Simulation summary

crystal; symmetry; system; functional; remark; result
monoclinic H₂Cu₃O₂F₄; P2₁/c; Cl-for-O substitution, 1 in 8; r2SCAN+rVV10; "not the ground state; doubtful: it includes the strain energy of another functional's geometry"; ΔE_sub 2.04 eV
(101̄1) D019 Fe₃Ge surface; -; 12.0 Å film; PBEsol; -; E_vac − EF 4.37 eV
Sc5SeS5; P-1; -; r2SCAN; -; near-Fermi-level density of states (DOS, window half-width ≈ 0.4 eV) 0.376 states/eV per atom
tetragonal WMo₂Co₂; I4mm; -; HSE06; -; "near-Fermi-level density of states (DOS, window half-width ≈ 0.2 eV) 0.421 states/eV per atom; spin polarization ratio near the Fermi energy -11.97 %; highest spin moment of any atom 1.690 Bohr magnetons"
FeIr₂Pt; -; thin (100)-oriented layer, about 8 Å thick, with Co for the outermost Fe; HSE06; -; calculated electronic band gap 0.00 eV
orthorhombic Ba₂MgP₂; Ibam; neutral native Mg interstitial, 30-atom cell; r2SCAN; -; maximum atomic displacement in the host lattice 0.502 angstrom
orthorhombic ScCuZrSe₄; Imma; Ti-for-Sc substitution, 1 in 4; WC; doubtful: it includes the strain energy of another functional's geometry; ΔE_sub 1.46 eV
BaMgAg; Pnma; Pb substituting for Mg, 1 in 8; MACE-MPA-0 (machine-learned potential); -; ΔE_sub -0.51 eV
Sr3Al2P4; C2/c; -; r2SCAN; -; "unit cell dimension a 13.20 angstrom; unit-cell parameter b 10.18 angstrom; c 6.681 angstrom"
trigonal CoPdNi; P3m1; Au-for-Pd substitution (site 1 of 4), 25% Au; BEEF-vdW; doubtful; cell spin magnetic moment 10.45 Bohr magnetons
hexagonal gallium(III) phosphide; -; Ca-for-Ga substitution, 1 in 18; WC; doubtful; "cell spin magnetic moment 0.256 Bohr magnetons; highest spin moment of any atom 0.018 Bohr magnetons"
(101̄0) hexagonal trisodium phosphide surface; P6₃/mmc; 4.3 Å film; HSEsol; -; calculated electronic band gap 0.49 eV
(110) tetragonal ZrCd surface; P4/nmm; 8.7 Å film; HISS; -; E_vac − EF 3.64 eV
(311) cubic CaTl₃ surface; Pm3̄m; 7.2 Å film; HSE06; doubtful: it includes the strain energy of another functional's geometry; surface energy σ 0.51 J/m²
(010) monoclinic RbKN₄ surface; C2/m; 6.7 Å film; PBEsol; -; near-Fermi-level density of states (DOS, window half-width ≈ 0.2 eV) 0.663 states/eV per atom
orthorhombic Sr₂CdAs₂; Cmc2₁; neutral As monovacancy (8-fold site), 30-atom cell; HISS; -; "calculated max. energy gap near EF 0.518 eV; calculated highest occupied to lowest unoccupied eigenvalue gap 0.477 eV; cell spin magnetic moment 1 Bohr magnetons; highest spin moment of any atom 0.105 Bohr magnetons"
rhombohedral CdHgZn₃Te₅; R3m; -; PBEsol; -; "calculated max. energy gap near EF 0.329 eV; calculated highest occupied to lowest unoccupied eigenvalue gap 0.329 eV"
HfNb2TiO8; Imm2; -; PBEsol; -; formation energy from the elements -2.92 eV/atom
H-phase Ti₂AlN; -; Nb-for-Ti substitution, 1 in 16; N12; -; near-Fermi-level density of states (DOS, window half-width ≈ 0.4 eV) 0.461 states/eV per atom
(101) tetragonal Hf₃Si₂ surface; P4/mbm; 8.0 Å film; PBEsol; -; surface energy σ 2.56 J/m²
(112̄0) trigonal RbNaTeBr₆ surface; P312; 14.7 Å film; rMS-RPBEl; doubtful: it includes the strain energy of another functional's geometry; surface energy σ 0.18 J/m²
monoclinic HfNi₂Te₃; C2/m; -; PBEsol; -; cell volume per atom 22.2 Å³/atom
(112̄0) rhombohedral KLi₂AsBr₆ surface; R3̄; 10.0 Å film; PET-OMAD-S (machine-learned potential); -; surface energy σ 0.16 J/m²
Au4Ag4GaSn; C2; -; PBEsol; -; calculated electronic band gap 0.00 eV
monoclinic CaCu₁₂; C2/m; neutral C in an interstitial position, 26-atom cell; BEEF-vdW; -; near-Fermi-level density of states (DOS, window half-width ≈ 0.4 eV) 0.332 states/eV per atom
trigonal InSb₄Te₇; P3̄m1; neutral Te monovacancy (site 4 of 4), 36-atom cell; rev-vdW-DF2; -; near-Fermi-level density of states (DOS, window half-width ≈ 0.4 eV) 0.337 states/eV per atom
rhombohedral Ru₂CoNi₂Al₃; R3m; -; N12; -; "near-Fermi-level density of states (DOS, window half-width ≈ 0.4 eV) 0.799 states/eV per atom; spin polarization ratio near the Fermi energy -36.64 %; highest spin moment of any atom 1.539 Bohr magnetons"
(101̄0) hexagonal close-packed barium metal surface; -; 7.5 Å film; HSE03; -; near-Fermi-level density of states (DOS, window half-width ≈ 0.2 eV) 2.070 states/eV per atom
BaMnAl3; Pm-3m; neutral Al vacancy, 40-atom cell; rMS-RPBEl; doubtful: the cells may be in different spin or electronic states, so their differences needn't come from the stated change; near-Fermi-level density of states (DOS, window half-width ≈ 0.4 eV) 0.413 states/eV per atom
monoclinic MnAuO₃; P2₁/m; neutral H in an interstitial position, 30-atom cell, from the pure elements; r2SCAN; not the ground state; formation energy E_f -0.46 eV
(100) monoclinic BaMnAs₂O₈ surface; C2/m; 12.1 Å film; PBEsol; not the ground state; VBM depth below vacuum 6.34 eV
monoclinic AgCdGaTe₃; Cm; -; MACE-MPA-0+D3(BJ) (machine-learned potential); -; lowest q = 0 optical phonon frequency ν_opt (minus sign if imaginary) 26.60 cm⁻¹